Computed values

formula	symmetry	system	theory	ΔEf [eV atom⁻¹]	experimental value
orthorhombic CsTmCdTe3	Cmcm	-	HSE06	-1.25	-
Pr2Sn2O7	Fd-3m	-	r2SCAN	-2.77	-
orthorhombic Zr4CuO2	Cmcm	-	r2SCAN	-1.70	-
rhombohedral Sn2Ge4Te7	R-3m	-	r2SCAN+rVV10	-0.11	-
triclinic LaMo6Se4S4	P1	-	r2SCAN	-1.01	-
rhombohedral CuSi15N32	R-3	-	r2SCAN	-0.51	-
orthorhombic Sc5Hf5Ge6	Amm2	-	r2SCAN+rVV10	-0.83	-
rhombohedral LiGe3SbTe5	R3m	-	r2SCAN	-0.21	-
tetragonal MnCoAl	I4mm	-	r2SCAN	-0.36	-
cubic ordered In0.25Al0.75P	P-43m	-	HSE06	-0.63	-
triclinic ZnGa3ON3	P1	-	r2SCAN	-0.87	-
cubic Zr26IrP27	Fm-3m	-	r2SCAN	-1.44	-
Tb2Pt6Al	C2/m	-	r2SCAN+rVV10	-1.16	-
MgPd14Sb	P4/mmm	-	r2SCAN	-0.24	-
ScHf3	P63/mmc	no spin	r2SCAN	0.01	-
monoclinic Sc3ZrO	Cm	-	PBEsol	-1.22	-
Gd2BiO2	I4/mmm	-	r2SCAN+rVV10	-2.91	-
Sc5HfN6	C2/m	-	r2SCAN	-2.19	-
monoclinic Zr5N6	C2/m	-	LDA	-1.97	-
rhombohedral Hf3N	R-3c	-	r2SCAN	-1.03	-
orthorhombic Bi2O2(TeO3)	Aem2	-	HSEsol	-1.17	-
Ti18Si36N	Amm2	no spin	r2SCAN	-0.50	-
corundum-type In2S3	-	-	HSE06	-0.65	In2S3 (I41/amd): formation enthalpy = -356 kJ/mol
tetragonal Cu4Zn3Ga2	P4/mmm	-	r2SCAN	-0.10	-